First-principles data

a collision-limit estimate on r2SCAN-D4//PBE0-D3(BJ) gives the gas-phase reaction BCpMe2 → BMe2 + Cp (remark: not checked against measurements) a log10 of an upper bound on the high-pressure rate constant in s⁻¹ (200 °C) of -16.7, a log10 of an upper bound on the high-pressure rate constant in s⁻¹ (300 °C) of -10.3 and a log10 of an upper bound on the high-pressure rate constant in s⁻¹ (400 °C) of -5.9.
a collision-limit estimate on ωB97M-V//PBE0-D3(BJ) predicts that the gas-phase reaction MoO(OMe)4 → MoO(OMe)3 + OMe (remark: not checked against measurements; unsure, as CCSD(T) disagrees) has a log10 of an upper bound on the high-pressure rate constant in s⁻¹ (200 °C) of -7.7, a log10 of an upper bound on the high-pressure rate constant in s⁻¹ (300 °C) of -2.9 and a log10 of an upper bound on the high-pressure rate constant in s⁻¹ (400 °C) of 0.5.
a collision-limit estimate on ωB97M(2)//PBE0-D3(BJ) predicts that the gas-phase reaction TiCl(OMe)3 → Ti(OMe)3 + Cl (remark: not checked against measurements) has a log10 of an upper bound on the high-pressure rate constant in s⁻¹ (200 °C) of -27.5, a log10 of an upper bound on the high-pressure rate constant in s⁻¹ (300 °C) of -19.4 and a log10 of an upper bound on the high-pressure rate constant in s⁻¹ (400 °C) of -13.7.
a collision-limit estimate on ωB97M-V//PBE0-D3(BJ) gives the gas-phase reaction La(vinyl)Cl2 → LaCl2 + vinyl (remark: not checked against measurements) a log10 of an upper bound on the high-pressure rate constant in s⁻¹ (200 °C) of -19.9, a log10 of an upper bound on the high-pressure rate constant in s⁻¹ (300 °C) of -13.1 and a log10 of an upper bound on the high-pressure rate constant in s⁻¹ (400 °C) of -8.4.
a collision-limit estimate on ωB97M-V//PBE0-D3(BJ) predicts that the gas-phase reaction SeF2 → SeF + F (remark: not checked against measurements) has a log10 of an upper bound on the high-pressure rate constant in s⁻¹ (200 °C) of -22.0, a log10 of an upper bound on the high-pressure rate constant in s⁻¹ (300 °C) of -15.3 and a log10 of an upper bound on the high-pressure rate constant in s⁻¹ (400 °C) of -10.6.
a collision-limit estimate on ωB97M-V//PBE0-D3(BJ) predicts that the gas-phase reaction Sn(Me-amd)2 → Sn(Me-amd) + Me-amd (Me-amd: N,N'-dimethylacetamidinato) (remark: not checked against measurements) has a log10 of an upper bound on the high-pressure rate constant in s⁻¹ (200 °C) of -13.4, a log10 of an upper bound on the high-pressure rate constant in s⁻¹ (300 °C) of -7.5 and a log10 of an upper bound on the high-pressure rate constant in s⁻¹ (400 °C) of -3.4.
a collision-limit estimate on PBE0-D3(BJ) predicts that the gas-phase reaction AlCl3 → AlCl2 + Cl (remark: not checked against measurements) has a log10 of an upper bound on the high-pressure rate constant in s⁻¹ (200 °C) of -34.4, a log10 of an upper bound on the high-pressure rate constant in s⁻¹ (300 °C) of -25.4 and a log10 of an upper bound on the high-pressure rate constant in s⁻¹ (400 °C) of -19.1.
a collision-limit estimate on PBE0-D3(BJ) gives the gas-phase reaction MgHCl → MgCl + H (remark: not checked against measurements) a log10 of an upper bound on the high-pressure rate constant in s⁻¹ (200 °C) of -13.7, a log10 of an upper bound on the high-pressure rate constant in s⁻¹ (300 °C) of -8.5 and a log10 of an upper bound on the high-pressure rate constant in s⁻¹ (400 °C) of -4.8.
a collision-limit estimate on ωB97M(2)//PBE0-D3(BJ) gives the gas-phase reaction InMe2Et → InMeEt + Me (remark: not checked against measurements) a log10 of an upper bound on the high-pressure rate constant in s⁻¹ (200 °C) of -11.9, a log10 of an upper bound on the high-pressure rate constant in s⁻¹ (300 °C) of -6.7 and a log10 of an upper bound on the high-pressure rate constant in s⁻¹ (400 °C) of -3.1.
a collision-limit estimate on ωB97M(2)//PBE0-D3(BJ) gives the gas-phase reaction Mg(nPr)Cl → MgCl + nPr (remark: not checked against measurements) a log10 of an upper bound on the high-pressure rate constant in s⁻¹ (200 °C) of -8.1, a log10 of an upper bound on the high-pressure rate constant in s⁻¹ (300 °C) of -3.5 and a log10 of an upper bound on the high-pressure rate constant in s⁻¹ (400 °C) of -0.2.
a collision-limit estimate on ωB97M(2)//PBE0-D3(BJ) predicts that the gas-phase reaction Cr(dmamp)3 → Cr(dmamp)2 + dmamp (dmamp: 1-dimethylamino-2-methyl-2-propoxo) (remark: not checked against measurements) has a log10 of an upper bound on the high-pressure rate constant in s⁻¹ (200 °C) of -11.3, a log10 of an upper bound on the high-pressure rate constant in s⁻¹ (300 °C) of -5.4 and a log10 of an upper bound on the high-pressure rate constant in s⁻¹ (400 °C) of -1.2.
a collision-limit estimate on PBE0-D3(BJ) gives the gas-phase reaction InH2(SH) → InH2 + SH (remark: not checked against measurements) a log10 of an upper bound on the high-pressure rate constant in s⁻¹ (200 °C) of -19.0, a log10 of an upper bound on the high-pressure rate constant in s⁻¹ (300 °C) of -12.8 and a log10 of an upper bound on the high-pressure rate constant in s⁻¹ (400 °C) of -8.4.
a collision-limit estimate on PBE0-D3(BJ) gives the gas-phase reaction BMe2(NHtBu) → BMe2 + NHtBu (remark: not checked against measurements) a log10 of an upper bound on the high-pressure rate constant in s⁻¹ (200 °C) of -37.0, a log10 of an upper bound on the high-pressure rate constant in s⁻¹ (300 °C) of -26.9 and a log10 of an upper bound on the high-pressure rate constant in s⁻¹ (400 °C) of -19.9.
a collision-limit estimate on r2SCAN-D4//PBE0-D3(BJ) predicts that the gas-phase reaction Zn(allyl)Me → ZnMe + allyl (remark: not checked against measurements) has a log10 of an upper bound on the high-pressure rate constant in s⁻¹ (200 °C) of -6.3, a log10 of an upper bound on the high-pressure rate constant in s⁻¹ (300 °C) of -2.1 and a log10 of an upper bound on the high-pressure rate constant in s⁻¹ (400 °C) of 0.8.
a collision-limit estimate on r2SCAN-D4//PBE0-D3(BJ) gives the gas-phase reaction Sn(OH)4 → Sn(OH)3 + OH (remark: not checked against measurements) a log10 of an upper bound on the high-pressure rate constant in s⁻¹ (200 °C) of -20.2, a log10 of an upper bound on the high-pressure rate constant in s⁻¹ (300 °C) of -13.6 and a log10 of an upper bound on the high-pressure rate constant in s⁻¹ (400 °C) of -8.9.
a collision-limit estimate on ωB97M(2)//PBE0-D3(BJ) predicts that the gas-phase reaction TaH4 → TaH3 + H (remark: not checked against measurements; spin-orbit coupling is treated only roughly) has a log10 of an upper bound on the high-pressure rate constant in s⁻¹ (200 °C) of -16.7, a log10 of an upper bound on the high-pressure rate constant in s⁻¹ (300 °C) of -10.9 and a log10 of an upper bound on the high-pressure rate constant in s⁻¹ (400 °C) of -6.8.
a collision-limit estimate on ωB97M-V//PBE0-D3(BJ) gives the gas-phase reaction TaO(NEt2)3 → TaO(NEt2)2 + NEt2 (remark: not checked against measurements) a log10 of an upper bound on the high-pressure rate constant in s⁻¹ (200 °C) of -21.1, a log10 of an upper bound on the high-pressure rate constant in s⁻¹ (300 °C) of -13.7 and a log10 of an upper bound on the high-pressure rate constant in s⁻¹ (400 °C) of -8.5.
a collision-limit estimate on PBE0-D3(BJ) predicts that the gas-phase reaction InCl(NH2)2 → InCl(NH2) + NH2 (remark: not checked against measurements) has a log10 of an upper bound on the high-pressure rate constant in s⁻¹ (200 °C) of -12.5, a log10 of an upper bound on the high-pressure rate constant in s⁻¹ (300 °C) of -7.1 and a log10 of an upper bound on the high-pressure rate constant in s⁻¹ (400 °C) of -3.3.
a collision-limit estimate on r2SCAN-D4//PBE0-D3(BJ) gives the gas-phase reaction In(CF3)3 → In(CF3)2 + CF3 (remark: not checked against measurements) a log10 of an upper bound on the high-pressure rate constant in s⁻¹ (200 °C) of -4.6, a log10 of an upper bound on the high-pressure rate constant in s⁻¹ (300 °C) of -0.5 and a log10 of an upper bound on the high-pressure rate constant in s⁻¹ (400 °C) of 2.3.
a collision-limit estimate on ωB97M(2)//PBE0-D3(BJ) gives the gas-phase reaction MoO2(NMe2)2 → MoO2(NMe2) + NMe2 (remark: not checked against measurements) a log10 of an upper bound on the high-pressure rate constant in s⁻¹ (200 °C) of -16.5, a log10 of an upper bound on the high-pressure rate constant in s⁻¹ (300 °C) of -10.1 and a log10 of an upper bound on the high-pressure rate constant in s⁻¹ (400 °C) of -5.6.
a collision-limit estimate on ωB97M(2)//PBE0-D3(BJ) gives the gas-phase reaction PH2(NEtMe) → PH2 + NEtMe (remark: not checked against measurements) a log10 of an upper bound on the high-pressure rate constant in s⁻¹ (200 °C) of -12.0, a log10 of an upper bound on the high-pressure rate constant in s⁻¹ (300 °C) of -6.6 and a log10 of an upper bound on the high-pressure rate constant in s⁻¹ (400 °C) of -2.9.
a collision-limit estimate on ωB97M(2)//PBE0-D3(BJ) predicts that the gas-phase reaction Rh(hfac)(C2H4)2 → Rh(C2H4)2 + hfac (hfac: hexafluoroacetylacetonato) (remark: not checked against measurements) has a log10 of an upper bound on the high-pressure rate constant in s⁻¹ (200 °C) of -25.2, a log10 of an upper bound on the high-pressure rate constant in s⁻¹ (300 °C) of -17.0 and a log10 of an upper bound on the high-pressure rate constant in s⁻¹ (400 °C) of -11.3.
a collision-limit estimate on PBE0-D3(BJ) predicts that the gas-phase reaction Pt(C2H4)(CO)3 → Pt(CO)3 + C2H4 (remark: not checked against measurements; at the collision or kT/h limit) has a log10 of an upper bound on the high-pressure rate constant in s⁻¹ (200 °C) of 13.0.
a collision-limit estimate on r2SCAN-D4//PBE0-D3(BJ) gives the gas-phase reaction Mg(acnac)2 → Mg(acnac) + acnac (acnac: 4-methylamino-3-penten-2-onato) (remark: not checked against measurements) a log10 of an upper bound on the high-pressure rate constant in s⁻¹ (200 °C) of -31.5, a log10 of an upper bound on the high-pressure rate constant in s⁻¹ (300 °C) of -22.4 and a log10 of an upper bound on the high-pressure rate constant in s⁻¹ (400 °C) of -16.0.